At the GAM level, Ba<sub>2</sub>YSbO<sub>6</sub> (R-3) shows a ΔH<sub>f</sub> of -2.41 eV per atom.